* SbTe2I (001) [Pmma, No. 51], 5.7 Å thick layer: DFT (PBEsol) surface energy 0.28 J/m2
* Au2AgSn [Cmcm], (001) surface, 4.9 Å film: DFT (LDA) (remark: doubtful: it includes the strain energy of another functional's geometry) surface energy 1.00 J/m2
* rutile (titanium dioxide), (100)-oriented surface, 9.2 Å thick layer: PBE+U (remark: doubtful: it includes the strain energy of another functional's geometry) surface energy 0.79 J/m2; vs experimental value: TiO2 (rutile, P42/mnm): mean surface energy 2.2 J/m² (surface enthalpy)
* Cd4ZnS2Se3 (100) [Imm2, No. 44], 4.2 Å thick layer: PET-OMAD-S (machine-learned potential) surface energy 0.31 J/m2
* Sc4AlN5 [Immm], (010) surface, 8.9 Å film: LAK (remark: doubtful: it includes the strain energy of another functional's geometry) surface energy 1.16 J/m2
* ordered Mg0.75Zn0.25O (110) [P4/mmm, No. 123], 8.5 Å thick layer: rigid-ion Morse (force field) surface energy 1.08 J/m2
* Mg2Sn2As3 (11-20) [R3m, No. 160], 6.1 Å thick layer: DFT (r2SCAN) (remark: doubtful: it includes the strain energy of another functional's geometry) surface energy 0.54 J/m2
* CsScF4 (100) [I-4m2, No. 119], 8.1 Å thick layer: DFT (PBEsol) surface energy -0.06 J/m2
* KCaCO3F (11-20) [P-6m2, No. 187], 12.9 Å thick layer: DFT (PBE) surface energy 0.42 J/m2
* Sc2InN3 (010) [Immm, No. 71], 9.2 Å thick layer: DFT (r2SCAN) surface energy 1.17 J/m2
* ordered Zr0.5Ti0.5O2 (100) [Pmn21, No. 31], 5.8 Å thick layer: optB88-vdW (remark: doubtful: it includes the strain energy of another functional's geometry) surface energy 0.45 J/m2
* K2NaAlAs2 [Ibam], (010) surface, 7.6 Å film: CHGNet 0.3.0 (machine-learned potential) surface energy -0.02 J/m2
* TiMoFe2 (110) [P4/mmm, No. 123], 8.3 Å thick layer: PET-OMat-S (machine-learned potential) surface energy 2.35 J/m2
* CrCo2Al [Fm-3m], (110) surface, 8.0 Å film: WC (remark: doubtful: it includes the strain energy of another functional's geometry) surface energy 2.66 J/m2
* Cs2AuCuO2 (010) [C2/m, No. 12], 11.6 Å thick layer: DFT (r2SCAN) surface energy 0.24 J/m2
* RbTiPBr2 (11-20) [P-6m2, No. 187], 8.4 Å thick layer: PET-OMat-S (machine-learned potential) surface energy -0.14 J/m2
* IrPt [Pmmn], (010) surface, 5.8 Å film: DFT (PBEsol) surface energy 2.79 J/m2
* Li2CuO2 [Immm], (010) surface, 5.4 Å film: DFT (LDA) surface energy 0.79 J/m2
* ordered W0.5Mo0.5Si2 (110) [Cmme, No. 67], 5.9 Å thick layer: DFT (LDA) (remark: doubtful: it includes the strain energy of another functional's geometry) surface energy 2.80 J/m2
* MnFe2Ni9 (0001) [P-3m1, No. 164], 12.1 Å thick layer: SevenNet-0 (machine-learned potential) surface energy 1.69 J/m2
* rock-salt tin antimonide (110) [Fm-3m, No. 225], 4.3 Å thick layer: DFT (PBEsol) surface energy 0.39 J/m2
* cadmium antimonide (010) [Pbca, No. 61], 4.1 Å thick layer: PET-OMAD-S+D3(BJ) (machine-learned potential) surface energy 0.62 J/m2
* ZrGeO4 [I41/a], (001) surface, 5.3 Å film: optB88-vdW (remark: doubtful: it includes the strain energy of another functional's geometry) surface energy 1.22 J/m2
* ordered NiGe0.5Si0.5 (100) [Pmn21, No. 31], 10.2 Å thick layer: DFT (PBE) surface energy 1.59 J/m2
* lithium tantalate (010) [Cmcm, No. 63], 11.3 Å thick layer: DFT (PBE) surface energy 3.05 J/m2
* MoSi3C4 [P3m1], (11-20) surface, 4.6 Å film: revPBE (remark: doubtful: it includes the strain energy of another functional's geometry) surface energy 2.31 J/m2
* HfZr2S6 [P-3m1], (11-20) surface, 7.0 Å film: DFT (PBE) (remark: doubtful: it includes the strain energy of another functional's geometry) surface energy 0.07 J/m2
* ordered Ga0.5Al0.5N (11-20) [R-3m, No. 166], 8.9 Å thick layer: DFT (LDA) (remark: doubtful: it includes the strain energy of another functional's geometry) surface energy 2.60 J/m2
* Sc2AlN3 (100) [Cmc21, No. 36], 10.6 Å thick layer: DFT (LDA) (remark: doubtful: it includes the strain energy of another functional's geometry) surface energy 1.78 J/m2
* BeZn2S3 (11-20) [P3m1, No. 156], 5.5 Å thick layer: MACE-MPA-0 (machine-learned potential) surface energy 0.46 J/m2
* VTaC2 (11-20) [R-3m, No. 166], 9.2 Å thick layer: DFT (PBE) surface energy 3.12 J/m2
* Si2CGe (11-20) [P3m1, No. 156], 3.4 Å thick layer: DFT (PBEsol) surface energy 0.49 J/m2